Computed values

When the (001) surface of SrV3O7 (space group Pmmn) (ending in Sr over 2 O, O and 2 V) is calculated with r2SCAN+U, the γ_surf is 0.72 J m⁻².